compound, symmetry, case, method, remark, result
TiRuRhMg, F-43m, -, revTPSS, -, DOS within ~0.2 eV of EF 0.625 states/eV per atom; ⟨vF⟩ 4.763 10⁵ m/s
PtCu₂Al, F-43m, -, HSE, -, DOS within ~0.2 eV of EF 0.259 states/eV per atom; ⟨vF⟩ 12.52 10⁵ m/s
Ni₃In₂Ge, P6/mmm, "-2.4% (11-20) biaxial strain, out-of-plane dimension fixed", HSE, -, DOS within ~0.2 eV of EF 0.366 states/eV per atom; strain-induced change in total energy 16.49 meV/atom; mean in-plane stress σ∥ (positive = tensile) -7.384 GPa
EuSrSb₂As₂, Pm, -, PBEsol+SOC, -, DOS within ~0.2 eV of EF 0.840 states/eV per atom; maximum atom-resolved spin moment 6.423 Bohr magnetons; largest orbital moment magnitude on any atom 0.395 Bohr magnetons
Ca3Cd2, Immm, -, HSE, -, DOS within ~0.2 eV of EF 0.655 states/eV per atom
Sr2Rh3Sn, R-3m, -, WC, -, DOS within ~0.2 eV of EF 0.596 states/eV per atom
TaV2MoSe6, R3, at 5 GPa, WC, doubtful, DOS within ~0.2 eV of EF 0.566 states/eV per atom; spin polarisation of the electronic states near the Fermi level 19.46 %; maximum atom-resolved spin moment 1.615 Bohr magnetons
TaPt₂, I4/mmm, -, r²SCAN, -, DOS within ~0.2 eV of EF 0.377 states/eV per atom; ⟨vF⟩ 5.534 10⁵ m/s; isotropic shear modulus μ (Hill approximation) 80.07 GPa; aggregate Young's modulus Y (VRH) 218.7 GPa; single-crystal elastic constant C11 322.8 GPa; single-crystal elastic constant C12 283.5 GPa
Mg₄NiCu, I422, -, r²SCAN, doubtful, DOS within ~0.2 eV of EF 0.486 states/eV per atom
Zr₄InSnN₂, P-6m2, -, GGA-PBEsol, -, DOS within ~0.2 eV of EF 0.432 states/eV per atom; isotropic shear modulus μ (Hill approximation) 83.43 GPa; aggregate Young's modulus Y (VRH) 211.1 GPa; single-crystal elastic constant C11 249.1 GPa; single-crystal elastic constant C12 89.79 GPa; single-crystal elastic constant C13 103.7 GPa
Au₃In₂Sn, R32, -, DFT-LDA, -, DOS within ~0.2 eV of EF 0.393 states/eV per atom
InBSb₂, P-4m2, -, DFT-LDA, -, DOS within ~0.2 eV of EF 0.109 states/eV per atom
Mo2GaC MAX phase, P63/mmc, +2% biaxial strain in the (0001) plane, HSEsol, -, DOS within ~0.2 eV of EF 0.432 states/eV per atom; strain-induced change in total energy 6.358 meV/atom; mean in-plane stress σ∥ (positive = tensile) 4.301 GPa
TiPdNiAu, I-4m2, -, r²SCAN, -, "DOS within ~0.2 eV of EF 0.379 states/eV per atom; ⟨vF⟩ 4.667 10⁵ m/s; orientationally averaged unscreened plasma frequency 4.133 eV; ωp (basal plane) 3.969 eV; ħω_p,c 4.445 eV; orientation-averaged ρλ product 14.99 10⁻¹⁶ Ω m²"
MoRu2Cu, I4/mmm, -, optB86b-vdW, -, DOS within ~0.2 eV of EF 1.069 states/eV per atom; ⟨vF⟩ 3.610 10⁵ m/s
Nb₃Mo₅, Amm2, -, AM05, -, DOS within ~0.2 eV of EF 0.554 states/eV per atom
Ru₃Rh₂Al₅, P2/m, -, GGA-PBEsol, -, DOS within ~0.2 eV of EF 0.554 states/eV per atom; isotropic shear modulus μ (Hill approximation) 119.8 GPa; aggregate Young's modulus Y (VRH) 303.6 GPa; Poisson's ratio (Voigt–Reuss–Hill average) 0.267; polycrystalline longitudinal elastic wave velocity vl 6.806 km s⁻¹; shear sound speed (polycrystalline) 3.836 km s⁻¹
VZn₃Ga₃, R-3m, -, MS1, -, DOS within ~0.2 eV of EF 0.254 states/eV per atom
RhSn2, I4/mcm, +1% biaxial strain in the (001) plane, HSE, -, DOS within ~0.2 eV of EF 0.293 states/eV per atom; strain-induced change in total energy 3.143 meV/atom; mean in-plane stress σ∥ (positive = tensile) 2.517 GPa
Ti₂Cd, I4/mmm, with the lattice vectors of Ti₂Ir, HSE, -, DOS within ~0.2 eV of EF 0.437 states/eV per atom; ⟨vF⟩ 4.800 10⁵ m/s
Ti₃CuAl₂, P3m1, -, WC, -, DOS within ~0.2 eV of EF 0.978 states/eV per atom
Hf₃TaC₄, Cmmm, -, HSE, -, DOS within ~0.2 eV of EF 0.142 states/eV per atom; isotropic shear modulus μ (Hill approximation) 222.9 GPa; aggregate Young's modulus Y (VRH) 526.3 GPa; Poisson's ratio (Voigt–Reuss–Hill average) 0.180; polycrystalline longitudinal elastic wave velocity vl 6.590 km s⁻¹; shear sound speed (polycrystalline) 4.115 km s⁻¹
Sn₂TiTe₆, C2/m, -, HSE03+SOC, -, DOS within ~0.2 eV of EF 0.507 states/eV per atom
Hf₂V₂N₃, I4/mmm, -, optPBE-vdW, -, DOS within ~0.2 eV of EF 0.542 states/eV per atom